r2SCAN+U predicts that WCu₂O₅ in C2/m has a computed min. direct gap of 1.17 eV.